Simulation summary

* In3As2Sb (P31m): DFT (PBEsol) atomic volume 30 A^3/atom
* Tl2ZrCl4IBr (Cm), under biaxial strain of +1.5% in the (001) plane: DFT (PBEsol) atomic volume 31 A^3/atom